At the DFT (r2SCAN) level, F on O's site next to a vacancy of O in ZrSiO4 (space group I41/amd) (charge -1) shows a Bader charge of one Si atom 1.4 Å from the defect center of 1.12 e, a Bader charge of one Zr atom 1.9 Å from the defect center of 2.52 e, an O Bader charge averaged over 4 atoms located 2.5 Å from the center of the defect of -1.48 e, an O Bader charge averaged over 2 atoms located 3.1 Å from the center of the defect of -1.50 e, a Bader charge of one Zr atom 3.1 Å from the defect center of 2.37 e and a Bader charge of one Zr atom 3.3 Å from the defect center of 2.75 e. At the r2SCAN on r2SCAN+rVV10 geometries level, a surface Hf atom (bonded to 4 O and 2 F, and to O of the adsorbate; 1.1 Å below the adsorbate-free surface's top heavy atom) beside intact adsorbed O3 on fluorinated monoclinic HfO2(001), with 7.6 bridging F per nm² (coverage 0.95 per nm²) (remark: one of several forms of this termination; the surface is metastable, as it has a lower form) shows a Hf Bader charge (ground state) of 2.66 e and a QTAIM charge of Hf in the presence of the core hole, including the hole's charge of 2.83 e. According to DD-PBE0 on HSE06 geometries, Ge incorporated on the Ga sublattice neighboring the O self-interstitial in β-Ga2O3 (charge 0, spin 1/2, on the Ga site with 4 O at a mean 1.84 Å, about C1 symmetry, nucleus: O with 1 Ge at 1.88 Å, 1 Ga at 1.99 Å and 1 O at 2.00 Å, part of the defect and with the most spin) (remark: this charge is never the stable one) has an isotropic hyperfine interaction with the oxygen-17 nucleus of -112 MHz, an A_dip(¹⁷O) (A∥ = A_iso + 2A_dip) of -99.9 MHz, a ¹⁷O quadrupole coupling constant of -9.93 MHz and a spin density integrated over the atom's Voronoi cell of 0.616 electrons. At the RPBE//r2SCAN+rVV10 level, the ligand transfer F* + In(CH3)3 → CH3* + InF(CH3)2, which hands CH3 to a top Zr atom (originally bonded to 6 F) on (-111) crystal plane of beta-phase ZrF4, as a surface (1.80 nm² slab cell) (remark: not checked against measurements) shows a ΔE_rxn (separated reactants → separated products) of 1.19 eV, a final-state energy before desorption, relative to the separated reactants of 0.40 eV and a desorption energy of the product molecule of 0.79 eV. At the DFT (r2SCAN) level, a substitutional N dopant neighboring a substitutional O dopant in cubic diamond (C) (charge 0, Cs symmetry, atom: the defect's N, with 3 C as neighbours) shows an on-site force constant along the stiffest axis (all other atoms fixed) of 50.8 eV/Å², a middle eigenvalue of the on-site force-constant matrix with all other atoms held fixed of 50.2 eV/Å² and an on-site force constant along the softest direction (all other atoms fixed) of 30.0 eV/Å². According to binary-encounter-Bethe (BEB) theory on Hartree-Fock orbitals with an ωB97M-V threshold, gaseous CoH(iPr-amd) (name: (N,N'-diisopropylacetamidinato)hydridocobalt) (remark: not checked against measurements; its ionization threshold is unsure) has a total electron ionization cross section at 8 eV of 0.0190 Å², a total electron ionization cross section at 10 eV of 0.334 Å², a total electron ionization cross section at 12 eV of 1.02 Å², a total electron ionization cross section at 15 eV of 3.06 Å², a total electron ionization cross section at 20 eV of 8.39 Å² and a total electron ionization cross section at 30 eV of 16.8 Å². According to PBEsol ΔSCF on r2SCAN+rVV10 geometries, a C atom (in C5H7O2; bonded to O and 2 C; one of 2 alike) of reacted acetylacetone (enol) (split into C5H7O2 (on Zr) and H (on O)) on OH-terminated m-ZrO2(001) (7.5 bridging OH nm⁻²) (adsorption density 0.93 nm⁻²) (remark: its lab check passed, but had no case like this; other products may be lower) has a BE(C 1s) relative to E_vac of the surface prior to adsorption (single-line experimental calibration) of 291.69 eV. At the DFT (r2SCAN) level, the HfC(110) surface (space group Fm-3m) (16.4 Å thick slab, stepped cleavage, 4.64 × 6.56 Å surface cell, C atom 1.47 Å below the topmost atom) shows a Bader effective charge Q of -1.90 e and a minimum C-Hf distance of 2.129 Å. According to DFT-LDA, polar orthorhombic (Pca21) HfO2 with Y on 6.25% of the cation sites and compensating vacancies on 1.56% of the O sites ((111) film at +1% biaxial strain, one quasi-random Hf30Y2O63 cell, uniform polarization reversal through the tetragonal structure) (remark: not checked against measurements; the tetragonal structure is distorted) has a ferroelectric switching barrier of 54.8 meV per formula unit, an end-point energy difference of the switching path (final minus initial) at fixed dopant arrangement of 14.5 meV per formula unit and a spontaneous polarization P_s (half the switched charge along c) of 49.7 μC/cm². At the r2SCAN with half a core hole level, the mean spectrum of 8 random O atoms in amorphous In-Ga-Zn oxide (In:Ga:Zn = 3:1:2) (defect-free, quenched sample 7, 1 eV broadening, energy scale calibrated to ZnO's measured peak) (remark: not checked against measurements; a learned potential made the glass) shows an O K-edge XANES peak height (absolute cross section, peak 1 of 2) of 0.94 Mb and a maximum cross-section σ_max of O K-edge absorption peak 2 of 2 of 0.94 Mb. At the ωB97M-V/SMD//B3LYP-D4 level, Si nitride Si-N scission by HF (Si(NH2)3-NH2 cluster, aqueous phase) (6 additional explicit water molecules, 1 M etchant, associative mechanism) (remark: this method missed its lab check; ωB97M-V's Si-N barriers are far below those from measured etch rates) shows a largest free energy barrier at 25 °C measured from the reactants or any preceding minimum of 25.0 kJ mol⁻¹ and a log₁₀(k_TST/s⁻¹) per bond (25 °C, [etchant] = 1 M) of 8.4. According to hybrid DFT (HSE06), N-site Fe substitutional in a freestanding hexagonal BN sheet (remark: such sites, shapes and spins missed their lab check) has a total magnetic moment (spin only) in charge state +2 of 3 Bohr magnetons, a d_min(Fe–B) in charge state +2 of 2.11 Å, a net Bader charge of Fe in the +2 charge state of 0.48 e, a total magnetic moment (spin only) in charge state +1 of 2 Bohr magnetons, a d_min(Fe–B) in charge state +1 of 1.98 Å and a net Bader charge of Fe in the +1 charge state of 0.14 e. According to r2SCAN on HSE06 geometries, Al incorporated on the Y sublattice neighboring Si incorporated on the Y sublattice in C-type Y2O3 (charge 0, spin 1/2, on the Y site with 6 O at a mean 2.28 Å and the Y site with 6 O at a mean 2.28 Å, about C1 symmetry, nucleus: Y with 6 O at 2.20 to 2.72 Å, with the most spin) (remark: this charge is never the stable one) has a spin density integrated over the atom's Voronoi cell of 0.241 electrons. According to DFT (PBEsol), polar orthorhombic (Pca21) Hf0.5Zr0.5O2 with La on 6.25% of the cation sites and W on 3.12% of the cation sites (stress-free, one quasi-random Zr15Hf14La2WO64 cell, uniform polarization reversal with the polar and spacer layers swapping roles) (remark: the same calculation in r2SCAN+rVV10 missed its lab check; real films switch at far lower fields) has an intrinsic E_c from the steepest slope of the path (forward) of 8.5 MV/cm and an E_c,int from the path's maximum slope, backward direction of 9.0 MV/cm. According to rev-vdW-DF2, the band of the Si-N stretch of NH2 bonded to Si (mixed with the motion of the slab's own bonds; 3 modes per cell) at the reacting site after the step N-H* + SiMe3(NMe2) → N-SiMe2(NMe2)* + CH4 on β-Si3N4(0001) with 6.0 NH2 and 6.0 NH per nm² (1.5 nm² cell) (remark: not checked against measurements; the product may have lower forms) has an out-of-plane IR intensity per cell of 30 km/mol. According to DFT (PBEsol), a 5-atom zinc cluster adsorbed on θ-TaN(0001) whose next N sites are all filled by NH (prior to any reaction with the substrate) (remark: the same calculation in r2SCAN+rVV10 missed its lab check; a larger cell may hold a lower, longer shape; an idealized termination) has an energy of the non-flat (heaped or upright) geometry referenced to the flat-lying geometry of -0.88 eV. According to HSE06 ΔSCF on r2SCAN+rVV10 geometries, a C atom (bonded to 2 F and C, and to Ga of the surface) of intact adsorbed hexafluorobutadiene on bare GaAs(110) (coverage 0.74 per nm²) (remark: its lab check passed, but had no case like this) has a BE(C 1s) relative to E_vac of the surface prior to adsorption (single-line experimental calibration) of 293.20 eV. At the LAK on r2SCAN geometries level, an O atom (bonded to 3 Ga; 2.96 Å from the defect) at an O vacancy (charge +2; the missing O was bonded to 1 In and 2 Ga; nearest metals Ga at 2.2 Å, Ga at 2.4 Å, Ga at 2.8 Å, Ga at 2.8 Å and In at 2.9 Å) in amorphous oxide of In and Ga in the atomic ratio 1:5 (remark: such values missed their lab check; a learned potential made the glass) shows a ¹⁷O quadrupolar coupling constant C_Q of 3.97 MHz. At the HSE06 ΔSCF on r2SCAN+rVV10 geometries level, an Al atom (in C2H6Al; bonded to 2 C, and to 2 O of the surface) of the adsorbed product of the step O-H* + AlMe3 → O-AlMe2* + CH4 on α-quartz SiO2(10-10) with 7.6 vicinal OH/nm² (adsorption density 0.76 nm⁻²) (remark: its lab check passed, but had no case like this; its calibration, in a metal, may not carry over; the product may have lower forms) shows a BE(Al 2p3/2) relative to E_vac of the surface prior to adsorption (single-line experimental calibration) of 78.85 eV. At the ωB97M-V/SMD//B3LYP-D4 level, the intermediate in the aqueous cleavage of the Si-O bond of Si(CH3)2-O in the ring Si(CH3)2O(SiH2O)3 (a cluster model of a low-k organosilicate) by acid hydrolysis with H3O⁺ (3 further explicit waters, etchant at 1 mol/L, associative path; at this point: adduct) (remark: a structure keeps a stray imaginary mode) shows a Wiberg bond index of the Si–O bond to the leaving group of 0.28, an intrinsic atomic orbital (IAO) charge on the Si center of 1.64 e and an IAO charge on the leaving O of -0.85 e. According to DFT (r2SCAN), vacancy-assisted Ta migration in HfB2 (space group P6/mmm) (Hf-site substitutional–vacancy pair, vacancy also on the Hf site) (remark: not checked against measurements; activation energies built on it missed their lab check) has an E_m in the (001) plane of 7.34 eV, an upper bound on the migration barrier for three-dimensional diffusion of 9.07 eV and an energy of the highest solute–vacancy exchange transition state above the lowest-energy solute–vacancy pair of 7.34 eV. According to DFT (PBEsol), rutile-structured TiO2 with Ti-site co-substitution of 1 Sc and 1 P per 16-f.u. supercell (lowest in energy of the arrangements tried, relaxed to σ_ij = 0, Cm space group) (remark: not checked against measurements) has a lowest zone-center optical phonon frequency of the 48-atom cell without LO-TO splitting of 65 cm^-1 and a highest optical phonon frequency at q = 0 (48-atom cell, no non-analytical correction) of 804 cm^-1. According to DFT (r2SCAN), a free-standing 0.71 nm thick (0001) film of WC (space group P-6m2) (5 atomic layers, both faces W-terminated, with 6.8 Cl atoms/nm² adsorbed in an ordered layer on the top face, 300 K, current along [1-100]) (remark: not checked against measurements; the adsorbed atoms are so close that they probably repel and overlap) has a ballistic conductance per unit width G/W of 5.07 G₀/nm, a conductance per unit cross-section in the ballistic limit of 0.553 ×10¹⁵ S/m², a bulk-normalized ballistic conductance per area of 2.09, a conductivity ratio σ/σ_bulk assuming equal, constant relaxation times of 1.32 and a ballistic conductance ratio G/G_clean (same crystallographic direction) of 1.08. At the rev-vdW-DF2 level, the loss of one O atom from adsorbed N2O to the Mo(110) surface, leaving N2* and O*, at a C6H6 precoverage of 1.7 per nm² (slab cell with a surface area of 1.75 nm²) (remark: this method missed its lab check on clean surfaces' barriers) shows an E_a of the reverse step, with the products adsorbed apart as the reference of 3.23 eV and an apparent activation energy relative to the gas-phase reactant of -2.98 eV. At the LAK on r2SCAN geometries level, a Zn atom (neighbours O at 1.93, 1.95, 2.11 and 2.16 Å; nearest metal Ga at 2.98 Å; 3.5 Å from the defect) at an O vacancy (charge +2; the missing O was bonded to 1 In and 2 Ga; nearest metals Ga at 2.0 Å, In at 2.1 Å, In at 2.8 Å, Ga at 3.0 Å and Ga at 3.1 Å) in a-InGaZnO4 model prepared by cooling at 270 K/ps (remark: such values missed their lab check; a learned potential made the glass; the sign means little, as η is near 1) shows a ⁶⁷Zn NMR quadrupolar coupling parameter C_Q of -18.6 MHz and a η_Q of 0.90. At the rev-vdW-DF2 level, an ordered monolayer of the phosphonic acid C12H24F3O3P (R-PO(OH)2 → RPO3H* + ½ H2, R = 12,12,12-trifluorododecyl) on pristine NiAl(110) (4.33 molecules/nm², 1 per cell) (remark: this kind of calculation missed its lab check; such changes were mostly too negative) shows a work function change upon coating of -0.19 eV. According to PBE0-D3(BJ) on r2SCAN+rVV10 geometries, the reaction Si-O + NH3 → Si-NH2 + H-O of one molecule with one Si-O bond in amorphous SiOₓ with x = 1.5 (modelled as Si44O66) (at one 1.61 Å bond picked as typical, with the attacked Si bonded to 4 O, and the leaving O to 2 Si at an angle of 165° to the bond) (remark: the same calculation in r2SCAN+rVV10 missed its lab check on reaction energies; the glass is a bond-switching model; other bonds change too) has a product-state energy with the free molecule plus empty glass as the zero of energy (negative = more stable) of 1.29 eV. According to LAK on r2SCAN geometries, a Ga atom (bonded to 4 O; 2.87 Å from the defect) at an O vacancy with one H 2.3 Å away (charge -1; as H on metal; the missing O was bonded to 3 In; the metals nearest to the vacant site are In at 1.5 Å, In at 1.9 Å, In at 2.3 Å, In at 3.1 Å and In at 3.5 Å) in amorphous oxide with a metal composition of In:Ga:Zn = 10:1:1 (remark: such values missed their lab check; a learned potential made the glass; it may ionize in a larger cell; metals trap two of the electrons, and in HSE06 such forms are almost never as stable as charge +1) has a NQCC C_Q for Ga-71 of -10.0 MHz. At the PBE0-D3(BJ) on r2SCAN+rVV10 geometries level, the reaction W-O + H2 → W-H + H-O of one molecule with one W-O bond in WO3 glass (at one 1.7 Å bond picked for a low product, with the attacked W bonded to 4 O, and the leaving O to 1 W) (remark: the same calculation in r2SCAN+rVV10 missed its lab check on reaction energies; a learned potential made the glass; other bonds change too; its cells are open ones, with large voids; the search is unsure in glasses with a metal; reducing the cations instead may be far more favourable; the attacked bond doesn't fully break) shows a product-state energy with the free molecule plus empty glass as the zero of energy (negative = more stable) of -0.59 eV. According to B3LYP-D4/C-PCM, Ti-O bond breaking by HF2⁻(aq) in TiO2 modeled as a Ti(OH)3-OTi(OH)3 cluster (with 1 additional explicit H₂O, etchant 1 mol/L, path beginning with the incoming ligand binding to the metal) (remark: this method missed its lab check; the metal has fewer neighbors than in many solids, so may react far more easily than its film; the metal may hold too few waters; with so few waters the barrier may be far off; ωB97M-V's barriers on metals are below measured ones; forms with a further bridge, which can be much lower, were left out) has a free energy rise between the two structures that determine the ωB97M-V barrier (25 °C) of 54.5 kJ mol⁻¹. At the HISS + one-dimensional multiphonon theory with HSE06 coupling level, Pd incorporated on the In sublattice in InP (spin-polarized, total moment 2 μB at charge state -1 and 1 μB at charge state -2) (remark: the spin is unsure; from an extrapolated curve; other routes probably dominate; such values missed their lab check badly, and real capture can be far faster) shows a direct nonradiative multiphonon electron capture cross section at T = 300 K, initial charge state -1 of 2.3e-20 cm². At the RPBE on rescaled r2SCAN geometries level, the bound Br–vacancy pair, with the vacancy on the Ni site, in Ni2Si (space group Pnma) (most stable inequivalent Ni site, Br coordinated by 9 Ni and 1 Si, one Si moved from its own site onto an Ni site) (remark: not checked against measurements; the whole cell distorts with the interstitial, so it may depend much on the cell's size; the small cell strains the interstitial, raising its energy; includes the vacancy's move to another kind of site) shows a binding energy E_b between the vacancy and the Br interstitial (zero-point vibrations omitted, positive if binding is favourable) of 2.57 eV and a zero-point-corrected vacancy binding energy E_bind of interstitial Br (ZPE from r2SCAN, positive when binding is favorable) of 2.57 eV.